VTiHfN3 in P3m1; LAK (remark: doubtful: it includes the strain energy of another functional's geometry); formation energy from the elements: -1.55 eV/atom
ordered Sb2S1.5Te1.5 in C2/m; PBEsol; formation energy from the elements: -0.17 eV/atom
SnSiO4 in Pmmm; PBEsol; formation energy from the elements: -2.06 eV/atom
SnLi2Pb in Fm-3m; r2SCAN+D3(BJ) (remark: doubtful: it includes the strain energy of another functional's geometry); formation energy from the elements: -0.34 eV/atom